Computed values

compound  case  method  remark  position of the +4/+2 defect level above the bixbyite In2O3 valence band maximum [eV]
C on O's site near the interface of amorphous Al2O3 on bixbyite In2O3(001)  2.5 Å into the bixbyite In2O3 from interface 1  TASK  one site in one model; includes a wider rearrangement of the stack; the same calculation in HSE06 missed its lab check  1.54